DFT results

Crystal & Symmetry & Functional & Result \\
\hline
monoclinic AuBiF$_{8}$ & P2$_{1}$/m, #11 & r2SCAN+rVV10 & nearest-neighbour Au–F distance 1.88 Å; nearest-neighbour Bi–F distance 2.21 Å \\
orthorhombic Pt$_{2}$KRbO$_{4}$ & Amm2, #38 & HSE & magnitude of the largest Pt magnetic moment within atomic spheres 0.37 μ_B; magnitude of the largest O magnetic moment within atomic spheres 0.31 μ_B \\
tetragonal InAu$_{4}$Sc$_{3}$ & P4/mmm, #123 & r²SCAN & plasma frequency 4.82 eV; r.m.s. Fermi speed 5.96 ×10⁵ m/s; figure of merit ρ$_{0λ}$ 13.1 ×10⁻¹⁶ Ω m²; minimum plasma frequency 4.75 eV; highest plasma frequency ω$_{p}$ in any direction 4.86 eV; electrical resistivity times electron mean free path (ρ·λ) for transport along the best axis 13.1 ×10⁻¹⁶ Ω m² \\
AgAl7 & P-1 & r²SCAN & N(E$_{F}$) 0.36 per eV per atom \\